First-principles data

The (001) surface of monoclinic zinc diarsenide (outermost layer 2 As, subsurface ZnAs) was studied in r2SCAN, where its surface energy σ equals 0.7 J m-2.
Within r2SCAN with HSE06 band edges, Ta on the C site (Ta_C) in 4H-carborundum (space group P6₃mc) (Wyckoff site 2a, (x, y, z) = (0, 0, 0.19), atomic chemical potentials minimizing the defect formation energy) is found to have a defect formation energy E^f for a mid-gap Fermi level of 9.40 eV.